{"compound": "Pt2Si(112) on top of B(11-20)", "method": "r2SCAN+rVV10", "remark": "this method failed a lab check: work of separation", "work of separation [J/m²]": 2.49}
{"compound": "YH2(111) on top of FeF2(110)", "method": "r2SCAN+rVV10", "remark": "this method failed a lab check: work of separation", "work of separation [J/m²]": 1.68}
{"compound": "Cc Ga2Se3(010) on Pnma YF3(010)", "method": "r2SCAN+rVV10", "work of separation [J/m²]": 0.30, "shortest distance across [Å]": 1.88, "interface dipole [eV]": 0.27}
{"compound": "CuZn(110) on MoN(10−10) (δ-MoN structure)", "method": "r2SCAN+rVV10", "work of separation [J/m²]": 1.82, "work of adhesion (at most twice the metal's surface energy) [J/m²]": 1.82, "contact angle [degrees]": 83, "spacing [Å]": 1.74}
{"compound": "TeO2(110) on top of Ca4P2O(101)", "method": "r2SCAN+rVV10", "work of separation [J/m²]": 1.85, "shortest distance across [Å]": 2.20, "interface dipole [eV]": 0.98}
{"compound": "HfH2(101) on top of SiTe2(10-10)", "method": "r2SCAN+rVV10", "work of separation [J/m²]": 1.19, "shortest distance across [Å]": 2.56}
{"compound": "BaPdS2(010) on top of NdOBr(001)", "method": "r2SCAN+rVV10", "work of separation [J/m²]": 0.26, "shortest distance across [Å]": 3.48, "interface dipole [eV]": -0.12}
{"compound": "SiTe2(0001) on top of PmPo(100)", "method": "r2SCAN+rVV10", "work of separation [J/m²]": 1.33, "shortest distance across [Å]": 3.00, "contact potential [eV]": 1.75}